- H4NF-III, sheared by +1.5% between the [110] and [001] axes: r²SCAN elastic strain energy 0.088 meV per atom, shear stress τ 0.325 GPa
- Na4H2O2BrCl (Pm), uniaxially strained by -1% along [010]: LDA elastic strain energy 0.312 meV per atom, σ_uniaxial (tensile > 0) -0.685 GPa
- GaAl3N2P2 (P3m1), +1.5% biaxial strain in the (0001) plane: vdW-DF2 elastic strain energy 4.473 meV per atom, mean in-plane stress (negative in compression) 2.896 GPa
- chalcopyrite CdGeAs2 (I-42d), +3% [110] uniaxial strain, lateral dimensions fixed: r²SCAN elastic strain energy 7.171 meV per atom, σ_uniaxial (tensile > 0) 2.956 GPa